manganese palladium sulfide MnPd15S16 in C2/m, (20-1) surface | DFT (r2SCAN) | surface formation energy: 0.96 J/m2
La-Mg-Ni-Rh compound La3Mg3Ni2Rh in P-62m | DFT (r2SCAN) | elastic shear modulus: 18 GPa | Young's modulus: 49 GPa
FeB-type HfSi in Pnma, (210) surface | DFT (r2SCAN) | surface formation energy: 1.58 J/m2
barium copper telluride Ba2Cu2Te in R-3m | DFT (PBEsol) | elastic shear modulus: 18 GPa | Young's modulus: 46 GPa
K7Ba8CuNb8S32 in P1 | HSEsol | mass density: 3.35 g/cm^3 | energy relative to competing phases: 10 meV/atom
Sr10(AsO4)6(O2) in P-6 | r²SCAN+rVV10 | stabilisation energy of the self-trapped hole relative to the delocalised hole: 1.53 eV | energy of the self-trapped hole level above the valence band maximum: 2.99 eV
Sr3InGa3O6(AsO4)2 in P321 | DFT (PBEsol) | mass density: 5.05 g/cm^3 | energy relative to competing phases: 65 meV/atom
CoMnSiO4 in Pnma | r²SCAN+U | B_0: 137 GPa
lutetium yttrium aluminum oxide Lu8YAl7O24 in P-1, non-spin-polarized | PBE0 | cell volume per atom: 10.4 Å3/atom
AsO in P21/c | r²SCAN+rVV10 | elastic shear modulus: 22 GPa | Young's modulus: 53 GPa
CaYSbTe in P4/mmm | r²SCAN+rVV10 | net magnetic moment μ: 0.00 Bohr magnetons per atom
AgHg2BS4 in Pmn21 | DFT (r2SCAN) | net magnetic moment μ: 0.00 Bohr magnetons per atom
La3GeTe2 in P-3m1, (01-14) surface | DFT (r2SCAN) | non-dissociative H2 adsorption energy with the r2SCAN functional: -0.15 eV
magnesium zinc telluride Mg3ZnTe4 in P-43m | hybrid DFT (HSE06) | calculated E_g (direct): 2.82 eV | calculated band gap with SOC: 2.53 eV
Ti-Mo-Sn compound TiMo2Sn in P4/nmm | DFT (r2SCAN) | net magnetic moment μ: 0.00 Bohr magnetons per atom
CsLiNi12Sb2O18 in P-1 | r²SCAN+U | net magnetic moment μ: 0.00 Bohr magnetons per atom